Calculated properties

According to r2SCAN+rVV10, Sr2Ag2US6 in C2/m has a mean Bader charge (Ag) of 0.43 e, a mean Bader charge (Sr) of 1.54 e, a mean Bader charge (U) of 2.18 e and a mean Bader charge (S) of -1.02 e.